Simulation summary

Task: estimate the PET-OMat-S (machine-learned potential) result for CoCu (R-3m).
Answer: elastic modulus C44 55.64 GPa, Hill-averaged Poisson ratio 0.317, aggregate compressional wave velocity V_P 5.353 km/s, transverse elastic wave velocity in the polycrystal 2.768 km/s and θ_D from elastic constants 411.0 K

Q: What does PET-OMat-S (machine-learned potential) give for NbW3Mo2 (P4/mmm)?
A: The elastic modulus C44 is 100.6 GPa, the Hill-averaged Poisson ratio is 0.307, the aggregate compressional wave velocity V_P is 5.394 km/s, the transverse elastic wave velocity in the polycrystal is 2.845 km/s and the θ_D from elastic constants is 373.1 K.

Q: What does PET-MAD-S 1.6 (machine-learned potential) give for Sc3Ga4Ge2 (P-62m)?
A: The elastic modulus C44 is 28.37 GPa, the Hill-averaged Poisson ratio is 0.319, the aggregate compressional wave velocity V_P is 4.634 km/s, the transverse elastic wave velocity in the polycrystal is 2.390 km/s and the θ_D from elastic constants is 304.3 K.

Q: What does SevenNet-0 (machine-learned potential) give for Rh4CuAl5 (P4/mmm)?
A: The elastic modulus C44 is 47.30 GPa, the Hill-averaged Poisson ratio is 0.403, the aggregate compressional wave velocity V_P is 5.438 km/s, the transverse elastic wave velocity in the polycrystal is 2.193 km/s and the θ_D from elastic constants is 310.6 K.